Formula  Space group  Method  Result
trigonal BaTiSe3  No. 156  SevenNet-l3i5 (machine-learned potential)  polycrystalline shear modulus in the Voigt-Reuss-Hill approximation 9.61 GPa; Hill Young's modulus E_H 27.04 GPa; elastic modulus C11 59.83 GPa; elastic modulus C12 48.38 GPa; elastic modulus C13 40.15 GPa; elastic modulus C33 58.13 GPa
monoclinic ScNb2O6  No. 14  MACE-MPA-0 (machine-learned potential)  polycrystalline shear modulus in the Voigt-Reuss-Hill approximation 69.19 GPa; Hill Young's modulus E_H 180.3 GPa; ν_VRH 0.303; speed of sound (longitudinal, polycrystalline) 7.097 km s⁻¹; transverse sound velocity v_t of the polycrystalline aggregate 3.771 km s⁻¹; Θ_D (elastic) 542.1 K